Formula & Symmetry & Functional & Calculated smallest direct gap [eV] \\
\hline
ScPOTeSe2 & P1 & r2SCAN & 1.260 \\